r2SCAN+rVV10 with HSE06 band edges predicts that the orthorhombic GeSe (100)/monoclinic Bi2In4S9 (001) heterojunction, fit 2 has an E_v(film) - E_v(substrate) of 1.39 eV and an E_c(film) - E_c(substrate) of 0.416 eV.
r2SCAN+rVV10 with HSE06 band edges gives the β-YSF (10-10)/cubic Si (110) heterojunction an E_v(film) - E_v(substrate) of -2.33 eV and an E_c(film) - E_c(substrate) of 0.0851 eV.
r2SCAN+rVV10 with HSE06 band edges gives the rhombohedral KLaS2 (10-14)/hexagonal WSe2 (0001) heterojunction, fit 2 an E_v(film) - E_v(substrate) of -0.415 eV and an E_c(film) - E_c(substrate) of 1.61 eV.
r2SCAN+rVV10 with HSE06 band edges predicts that P42/n Ag4SiO4(111) on R-3m CaCN2(01-12) has an E_v(film) - E_v(substrate) of -0.507 eV and an E_c(film) - E_c(substrate) of -3.56 eV.